According to r2SCAN meta-GGA, LaRhZn2 (Cmcm) has an enthalpy of formation of -0.60 eV atom⁻¹. According to r2SCAN meta-GGA, CrPt9Al2 (P4/mmm) has an enthalpy of formation of -0.59 eV atom⁻¹. At the r2SCAN meta-GGA level, CaPd2Pt (R-3m) shows an enthalpy of formation of -0.62 eV atom⁻¹. According to r2SCAN meta-GGA, Y2AuGa3 (P3m1) has an enthalpy of formation of -0.82 eV atom⁻¹. At the r2SCAN meta-GGA level, Y2Pd2Cu (Immm) shows an enthalpy of formation of -0.69 eV atom⁻¹. According to r2SCAN meta-GGA, MnFe6Ge6 (P6/mmm) has an enthalpy of formation of -0.04 eV atom⁻¹. According to r2SCAN meta-GGA, Nb5VSn2 (P-4m2) has an enthalpy of formation of -0.20 eV atom⁻¹. At the r²SCAN+U level, Li2NiMnTi2O8 (C2/m) shows an enthalpy of formation of -2.51 eV atom⁻¹. According to r2SCAN meta-GGA, Gd4Hf3O12 (P-1) has an enthalpy of formation of -3.78 eV atom⁻¹. At the r²SCAN+rVV10 level, C15H22AlNO (P-1) shows an enthalpy of formation of -0.11 eV atom⁻¹. According to r2SCAN meta-GGA, ErCrB4 (Pbam) has an enthalpy of formation of -0.74 eV atom⁻¹. According to r²SCAN+rVV10, Li2Cu2HfTe4 (C2/m) has an enthalpy of formation of -0.69 eV atom⁻¹.